Computed values

crystal & space group & system & theory & remark & result \\
\hline
Zr2C & P-3m1 & - & AM05 & - & density of states N(E) averaged over approximately E$_{F}$ ± 0.2 eV 0.702 states/eV per atom; Fermi velocity averaged over the Fermi surface 2.878 10⁵ m/s \\
orthorhombic TiAu$_{3}$ & Pmmn, no. 59 & - & PET-OMat-S (machine-learned potential) & - & G$_{Hill}$ 51.85 GPa; Hill-averaged Young's modulus 139.0 GPa; Poisson's ratio ν$_{H}$ in the Hill approximation 0.341; longitudinal wave velocity of the polycrystalline aggregate 3.732 km/s; transverse acoustic velocity v$_{T}$ in polycrystalline form 1.835 km/s; Debye temperature from elastic constants 237.5 K \\
tetragonal CrFe$_{5}$Cu$_{2}$ & I4/mmm, no. 139 & - & PBEsol+DMFT & - & maximum dynamically screened moment of a d shell in the paramagnetic state 1.223 Bohr magnetons; largest instantaneous d-electron local moment 2.113 Bohr magnetons; effective mass enhancement 2.510 \\
tetragonal Sc$_{2}$TeSe & P4/mmm, no. 123 & - & WC & - & density of states N(E) averaged over approximately E$_{F}$ ± 0.2 eV 0.729 states/eV per atom; Fermi velocity averaged over the Fermi surface 5.330 10⁵ m/s \\
orthorhombic La$_{4}$PSbAs$_{2}$ & Cmmm, no. 65 & (001) plane strained biaxially by -2.25% & DFT-HSE06 & - & density of states N(E) averaged over approximately E$_{F}$ ± 0.2 eV 0.047 states/eV per atom \\
ZnIn3AsTe4 & P1 & - & PET-OMAD-S (machine-learned potential) & - & enthalpy of formation -0.29 eV atom⁻¹ \\
Hf4Mo & C2/m & - & DFT-HSE06 & - & average volume per atom 21.1 Å^3/atom \\
tetragonal K$_{2}$SnH$_{5}$F & I4mm, no. 107 & - & SCAN & - & computed direct band gap 2.325 eV \\
tetragonal Li$_{2}$TlAsS$_{4}$ & I$\bar{4}$2m, no. 121 & - & PET-OMat-S (machine-learned potential) & - & B$_{0}$ 27 GPa \\
trigonal LaLiCu$_{2}$Ni$_{2}$ & P$\bar{3}$m1, no. 164 & (10$\bar{1}$0) plane strained biaxially by +2% & DFT (LDA) & - & density of states N(E) averaged over approximately E$_{F}$ ± 0.2 eV 0.553 states/eV per atom \\
CuB2GeO6 & R-3 & on the lattice of CdB2GeO6 & DFT-r2SCAN & - & net magnetic moment μ 0.10 μ_B/atom \\
rhombohedral Hg$_{2}$Zn$_{5}$S$_{5}$Se$_{2}$ & R3m, no. 160 & (0001) plane strained biaxially by -0.8% & DFT-r2SCAN & - & computed band gap E$_{g}$ 1.06 eV \\
PtMoO4 & P2/c & - & DFT-r2SCAN & - & reflectivity at 589 nm 31.81 %; optical constant n at 589 nm 1.856; extinction coefficient κ (λ = 589 nm) 1.652; optical constant n at 193 nm 1.841; extinction coefficient κ (λ = 193 nm) 1.420 \\
monoclinic Zr$_{4}$HfCrN$_{6}$ & C2/m, no. 12 & - & MACE-MPA-0 (machine-learned potential) & - & average volume per atom 12.9 Å^3/atom \\
monoclinic C$_{7}$H$_{4}$I$_{2}$Se & P2$_{1}$/m, no. 11 & - & MS-PBEl & doubtful & electron effective mass 1.64 mₑ \\
monoclinic Pb$_{6}$Zn$_{4}$Se$_{4}$TeS$_{5}$ & Pm, no. 6 & - & DFT-HSE06 & - & computed direct band gap 1.228 eV \\